Simulation summary

At the HSE06 on r²SCAN+rVV10 geometries level, AlN with dual cation substitution by Mg (16.7%) and Ti (16.7%) in the layered-hexagonal (h-BN-type) phase, layers held planar (lattice-matched in plane to wurtzite (0001), biaxially strained by -2%, one SQS supercell (Al32Mg8Ti8N48)) (remark: not checked against measurements) shows a highest occupied level with respect to that of the wurtzite film, using the anions for alignment of 0.81 eV and an E_CBM − E_CBM(wurtzite film), aligned at the anions of -0.33 eV.
According to optB88-vdW on rev-vdW-DF2 geometries, an ordered monolayer of the thiol C12H10S (R-SH → RS* + H*, R = biphenyl-4-yl, H* on a surface anion) on bare GaN(10-10) (2.43 molecules per nm², 2 per cell) (remark: not checked against measurements) has a SAM formation energy per molecule vs the unfunctionalized surface and gas-phase precursor (negative if exothermic) of -3.75 eV.
According to r²SCAN+rVV10, the band of the symmetric Si-C stretch of CH3 bonded to Si (one mode per cell) at the reacting site after the step Ge-H* + SiMe3(NMe2) → Ge-SiMe3* + HNMe2 on Ge(111) with 100% of its topmost atoms present as Ge–H (one H each) (A_cell = 1.2 nm²) (remark: not checked against measurements; the product may have lower forms) has an IR intensity per cell with the field normal to the surface of 5.5 km/mol.
At the rev-vdW-DF2//r²SCAN+rVV10 level, the reaction O-H* + Ti(OEt)4 → O-Ti(OEt)3* + EtOH (first ligand exchange) on hydroxylated anatase TiO2(001), OH_t density = 4.7 nm⁻² (t = terminal) (lateral cell area of 1.28 nm²) (remark: not checked against measurements; the path is probably at a poor site) shows a reaction energy ΔE, separated reactants → adsorbed products (before desorption) of -1.28 eV.
According to harmonic transition-state theory on RPBE//rev-vdW-DF2, the Al(CH3)I* → Al(CH3)* + I* step on a η2-CuAl(001) slab with Al/Cu termination, Miller indices referred to axes b < c < a (remark: the saddle has no imaginary mode on a rigid slab) has a log10(k_f/s⁻¹) at 200 °C of 9.9, a log10(k_f/s⁻¹) at 300 °C of 10.4, a log10(k_f/s⁻¹) at 400 °C of 10.7 and a log10 of the reverse rate coefficient in s⁻¹ per surface site at 300 °C, for unit coverages of the reacting species of 8.8.
At the r²SCAN+rVV10 level, a Zr atom (bonded to 4 Cl, and to F of the surface) of intact adsorbed ZrCl4 on a-SiO2 (4.1 F/nm²) (adsorbate coverage of 0.69 per nm²) (remark: one small patch, and a learned potential made the glass; the surface is metastable, as it has a lower form) shows a smallest bond length d(Zr–Cl) of 2.32 angstrom, a maximum Zr–Cl bond length of 2.35 angstrom, a zirconium–fluorine bond distance to the surface of 2.67 angstrom and a vertical position with respect to the top non-H surface atom prior to adsorption of 0.3 angstrom.
According to HSE06 + transition-state theory with a kT/h prefactor, a regular O atom near the interface of SiO2 on Si0.75Ge0.25(001) strained to Si (0.5 Å into the amorphous SiO2 from interface 1, total charge +1, reaction: H in a bond of the channel → H on the interface's O) (remark: one path at one site in one model; the reactants have a lower arrangement; not checked against measurements) has a base-10 logarithm of the zero-point-corrected forward rate in s⁻¹ at 125 °C of -4.3 and a base-10 logarithm of the zero-point-corrected forward rate in s⁻¹ at 400 °C of 3.0.
According to RPBE//rev-vdW-DF2, the reaction (CH3)3CNH2* → CH3C(CH2)(CH3)NH2* + H* on Rh(111) precovered with 1.9 (EtCp) per nm² (1.57 nm² cell) has a forward activation barrier from the adsorbed reactant of 1.55 eV.